Formula, Symmetry, Functional, Mean atomic volume [A^3/atom]
Al2Si7C7N2, Pmn21, DFT (r2SCAN), 10